Calculations on the interface of Al0.75In0.25N with Ga0.9375In0.0625N, pseudomorphic on GaN(0001) with HSE06+SOC (remark: this method failed a lab check: barrier for holes) yield a VBM of Al0.75In0.25N relative to Ga0.9375In0.0625N of -0.399 eV. With HSE06+SOC, we obtain for the interface of In0.125Al0.6875Ga0.1875N with AlN, pseudomorphic on AlN(0001) (remark: this method failed a lab check: barrier for holes) a VBM of In0.125Al0.6875Ga0.1875N relative to AlN of 0.409 eV. Calculations on In0.4375Ga0.5625Sb/InAs on InAs(110) with HSE06+SOC yield a VBM of In0.4375Ga0.5625Sb relative to InAs of 0.803 eV and a theoretical band gap of In0.4375Ga0.5625Sb of 0.364 eV. Calculations on the interface of GaN with Al0.625In0.375N, pseudomorphic on GaN(0001) with HSE06+SOC (remark: this method failed a lab check: barrier for holes) yield a VBM of GaN relative to Al0.625In0.375N of 0.105 eV. Calculations on In0.1875Al0.8125N/GaN on GaN(10−10) with HSE06+SOC (remark: this method failed a lab check: barrier for holes) yield a VBM of In0.1875Al0.8125N relative to GaN of -0.377 eV. Calculations on the interface of Al0.8125In0.1875N with Ga0.6875Al0.3125N, pseudomorphic on GaN(0001) with HSE06+SOC (remark: this method failed a lab check: barrier for holes) yield a VBM of Al0.8125In0.1875N relative to Ga0.6875Al0.3125N of -0.154 eV. With HSE06+SOC, we obtain for Al0.8125Ga0.1875N/In0.1875Al0.8125N on GaN(0001) (remark: this method failed a lab check: barrier for holes) a VBM of Al0.8125Ga0.1875N relative to In0.1875Al0.8125N of -0.021 eV. With HSE06+SOC, we obtain for the interface of In0.3125Al0.5625Ga0.125N with GaN, pseudomorphic on GaN(0001) (remark: this method failed a lab check: barrier for holes) a VBM of In0.3125Al0.5625Ga0.125N relative to GaN of -0.079 eV. Calculations on In0.1875Al0.8125N/Al0.125Ga0.875N on GaN(0001) with HSE06+SOC (remark: this method failed a lab check: barrier for holes) yield a VBM of In0.1875Al0.8125N relative to Al0.125Ga0.875N of -0.275 eV. Calculations on AlN/In0.25Al0.625Ga0.125N on GaN(0001) with HSE06+SOC (remark: this method failed a lab check: barrier for holes) yield a VBM of AlN relative to In0.25Al0.625Ga0.125N of -0.239 eV. Calculations on the interface of KTaO3 with YLu0.25In0.75O3, pseudomorphic on YLu0.25In0.75O3(001) with a dielectric-dependent hybrid+SOC yield a VBM of KTaO3 relative to YLu0.25In0.75O3 of 0.035 eV. Calculations on the interface of In0.6875Ga0.3125As0.875Sb0.125 with Ga0.75Al0.25Sb, pseudomorphic on InAs(001) with HSE06+SOC yield a VBM of In0.6875Ga0.3125As0.875Sb0.125 relative to Ga0.75Al0.25Sb of -0.318 eV and a theoretical band gap of In0.6875Ga0.3125As0.875Sb0.125 of 0.161 eV. Calculations on the interface of Ga0.8125In0.1875N with Al0.9375In0.0625N, pseudomorphic on GaN(0001) with HSE06+SOC (remark: this method failed a lab check: barrier for holes) yield a VBM of Ga0.8125In0.1875N relative to Al0.9375In0.0625N of 0.680 eV. Calculations on the interface of Ga0.8125Al0.1875N with Al0.6875In0.3125N, pseudomorphic on GaN(0001) with HSE06+SOC (remark: this method failed a lab check: barrier for holes) yield a VBM of Ga0.8125Al0.1875N relative to Al0.6875In0.3125N of 0.040 eV. With HSE06+SOC, we obtain for the interface of Hg0.5625Cd0.4375S0.375Te0.625 with Hg0.5Cd0.5Se0.625Te0.375, pseudomorphic on GaSb(110) a VBM of Hg0.5625Cd0.4375S0.375Te0.625 relative to Hg0.5Cd0.5Se0.625Te0.375 of 0.082 eV and a theoretical band gap of Hg0.5Cd0.5Se0.625Te0.375 of 0.412 eV. With HSE06+SOC, we obtain for the interface of Al0.8125In0.1875N with Ga0.9375Al0.0625N, pseudomorphic on ZnO(0001) (remark: this method failed a lab check: barrier for holes) a VBM of Al0.8125In0.1875N relative to Ga0.9375Al0.0625N of -0.328 eV. Calculations on the interface of Sn0.09375Si0.90625 with Ge0.5Si0.5, pseudomorphic on Si(001) with HSE06+SOC (remark: the electron barrier from the first layer into the second missed its lab check) yield a VBM of Sn0.09375Si0.90625 relative to Ge0.5Si0.5 of -0.188 eV. Calculations on the interface of GaN with Ga0.8125In0.1875N, pseudomorphic on ZnO(0001) with HSE06+SOC (remark: this method failed a lab check: barrier for holes) yield a VBM of GaN relative to Ga0.8125In0.1875N of -0.101 eV. Calculations on Al0.25Ga0.75N/In0.1875Al0.8125N on ZnO(0001) with HSE06+SOC (remark: this method failed a lab check: barrier for holes) yield a VBM of Al0.25Ga0.75N relative to In0.1875Al0.8125N of 0.240 eV.